Simulation summary

clean (100) facet of the cubic polymorph of TaN (distorted structure), surface Ta atom (bonded to 5 N, and to P of the adsorbate; 0.6 Å below the adsorbate-free surface's top heavy atom) beside intact adsorbed PH3, at a coverage of 0.65/nm² by PBEsol ΔSCF on r²SCAN+rVV10 geometries (remark: its lab check passed, but had no case like this; the thin slab distorts; the surface is metastable, as it has a lower form; the slab is probably too thin, so it may be 0.4 eV off; its calibration, in a metal, may not carry over) -> Ta 4f7/2 core-level binding energy relative to EF (calibrated against one experimental peak) 23.65 eV
pristine Ta(110), surface Ta atom (bonded to 10 Ta, and to C and O of the adsorbate; 0.1 Å above the adsorbate-free surface's top heavy atom; one of 4 alike) beside the adsorbed product of the step Ru(dmbd)(CO)3 → Ru(dmbd)(CO)2* + CO* (dmbd = 2,3-dimethylbutadiene), at a coverage of 0.81/nm² by r²SCAN ΔSCF on r²SCAN+rVV10 geometries (remark: its lab check passed, but had no case like this; the product may have lower forms) -> Ta 4f7/2 core-level binding energy relative to EF (calibrated against one experimental peak) 22.25 eV, ΔEB(Ta 4f7/2) relative to the substrate line 0.68 eV, initial-state contribution to the substrate-referenced tantalum 4f7/2 binding-energy shift 0.73 eV, relaxation contribution to the Ta 4f7/2 chemical shift with respect to the substrate peak -0.05 eV
α-cristobalite SiO2(101) with 4.9 single silanols per nm², Ta atom (bonded to 5 Cl, and to O of the surface) of intact adsorbed TaCl5, coverage 0.61 per nm² by r²SCAN ΔSCF on r²SCAN+rVV10 geometries (remark: its lab check passed, but had no case like this; its calibration, in a metal, may not carry over; less sure for a transition metal in a compound) -> Ta 4f7/2 BE (vs. E_vac of the adsorbate-free surface, one-point calibration to experiment) 33.04 eV